Calculated properties

[TASK] barium aluminum titanium oxide (BaAl₂TiO₆) (R3̄, #148), at the lattice parameters of BaAl₂HfO₆: onset of strong absorption (10 per μm) = 4.204 eV, reflectance at 589 nm = 8.413 %, refractive index at 589 nm = 1.817, extinction coefficient at 589 nm = 0.000, refractive index at 193 nm = 1.987, extinction coefficient at 193 nm = 0.278
[revTPSS] Nb-Pt compound Nb₂Pt (I4/mcm, #140): calculated band gap = 0.00 eV; vs measured: Nb2Pt (P42/mnm): band gap 0 eV (a metal, no gap)
[SevenNet-0 (machine-learned potential)] Ca2BiNbO6 (C2/m), -2% uniaxial strain along [010]: volume = 14.2 Å³/atom
[GGA-PBEsol] KZnSbBr₂Cl₄ (C2, #5) (remark: doubtful): mean electron mass = 1.05 m_e
[PET-OMat-S (machine-learned potential)] U-Mn-Sn compound UMn₂Sn₂ (I4/mmm, #139) (remark: not the ground state; doubtful: it relaxed to a cell whose proportions differ from the given one's by over 8%): energy of formation = 0.17 eV/atom
[PET-OMat-S (machine-learned potential)] Ce2Ru2Al2C (C2/m) (remark: without LO-TO splitting): top optical phonon = 830 cm-1
[GGA-PBEsol] Ir-Ni compound IrNi₇ (Fm3̄m, #225), [001] axis strained uniaxially by -1.5%: density = 11.49 g/cm³, mean distance to the nearest neighbour = 2.480 Å, shortest distance from Ir to its first shell of neighbours = 2.480 Å, longest distance from Ir to its first shell of neighbours = 2.506 Å, mean transverse strain = 0.583 %
[r²SCAN] Fe-Co-Pd-Ni compound Fe₄CoPd₂Ni (I4/mmm, #139), under biaxial strain of -1.2% in the (001) plane: volume = 12.5 Å³/atom